YZr2N3 (101) surface (I4/mmm), terminated by Y over N by r2SCAN => work function Φ 3.22 eV
ZrTaC2 (10-11) surface (R-3m), terminated by half a plane of Zr over C by r2SCAN => work function Φ 2.23 eV
Zr3PdPt2In2Ga (Amm2), (011) surface, ending in In over Pt by r2SCAN => work function Φ 4.64 eV
Sr3OsO6 (P-1), (010) surface, ending in O over Sr by r2SCAN => work function Φ 3.75 eV